When ordered SrZn1.5Hg0.5Al2 (Amm2, #38) is calculated with HSE06, the volume is 21.6 Å³ per atom.
When Al2Cu2WCr (P4mm, #99) is calculated with r2SCAN, the theoretical density is 8.738 g cm⁻³, the ⟨dNN⟩ is 2.521 angstrom, the mean bond length at the Cr site for 14-fold coordination is 2.756 angstrom and the mean bond length at the W site for 14-fold coordination is 2.782 angstrom.